TASK run on rhombohedral Al4C3, -2% equibiaxial strain in (10-10) finished: calculated minimum vertical band gap = 2.559 eV
r²SCAN+rVV10 run on SbNS2F6 [C2/m] finished: calculated minimum vertical band gap = 2.751 eV
r²SCANh run on Al3NP2 [P-4m2], +3% uniaxial strain parallel to [001] finished: calculated minimum vertical band gap = 1.061 eV, strain energy = 4.304 meV/atom, longitudinal stress in uniaxial tension (+) or compression (−) = 2.993 GPa
HSE06 run on InGaAl2N4 [C2/m], at 2.5 GPa finished: calculated minimum vertical band gap = 3.555 eV
HSE06 run on YIn2SbTe6 [Pm], on the lattice of BiIn2SbTe6 finished: calculated minimum vertical band gap = 1.017 eV
TASK run on InGaBAlP4 [Pm], -1.2% uniaxial strain parallel to [001] finished: calculated minimum vertical band gap = 1.154 eV
DD-r²SCANH+SOC run on strontium lead tin oxide (SrPbSn2O6) [R3], +1.6% uniaxial strain parallel to [0001] finished: calculated minimum vertical band gap = 4.670 eV
HSE06 run on Cd3SSe2 [P3m1] finished: calculated minimum vertical band gap = 1.602 eV
r2SCAN run on gallium aluminum arsenide (Ga2Al3As5) [Cm], -2.4% uniaxial strain parallel to [100] finished: calculated minimum vertical band gap = 1.786 eV
DD-RSH-CAM run on AgTaO3 [R-3c] finished: calculated minimum vertical band gap = 4.470 eV
PBEsol run on Al4P2AsSb [Amm2], +1.5% biaxial strain in the (001) plane, other dimensions held finished: calculated minimum vertical band gap = 0.577 eV
r2SCAN run on lithium strontium phosphide (LiSrP) [P-6m2], +2.4% equibiaxial strain in (11-20) finished: calculated minimum vertical band gap = 1.487 eV
SCAN run on Ga2Al2As3Sb [Fmm2] finished: calculated minimum vertical band gap = 0.954 eV
HSE06 run on lutetium indium sulfide (LuInS2) [R3m] finished: calculated minimum vertical band gap = 2.563 eV
HISS run on PNO2F6 [Cmmm], pressurized to 2 GPa finished: calculated minimum vertical band gap = 6.705 eV
PBEsol+D3(BJ) run on BeCdSnSiP4 [I-4] finished: calculated minimum vertical band gap = 1.397 eV
HSEsol run on Ba2ScO3F [P4/nmm], constrained to the Ba2YO3F lattice finished: calculated minimum vertical band gap = 5.380 eV
r2SCAN run on ScAl2CNO [R-3m] finished: calculated minimum vertical band gap = 0.930 eV
LDA run on LaSbS2F2 [Pmn21] finished: calculated minimum vertical band gap = 1.799 eV
r2SCAN run on MgCd3Zn2Se6 [P3m1], +1.6% biaxial strain in the (11-20) plane finished: calculated minimum vertical band gap = 1.201 eV
HSE06 run on Sn4GeSi3 [Pmm2] finished: calculated minimum vertical band gap = 0.279 eV
HSEsol run on Mo2CrS2Se4 [P3m1], -1% equibiaxial strain in (0001) (remark: not the ground state; doubtful: the gap is so narrow that the bands may be crossed or inverted) finished: calculated minimum vertical band gap = 0.025 eV
HSEsol run on K2Cu2SeTe [P-6m2] finished: calculated minimum vertical band gap = 0.779 eV
LDA run on barium scandium fluoride (BaScF5) [P4/mmm] finished: calculated minimum vertical band gap = 5.089 eV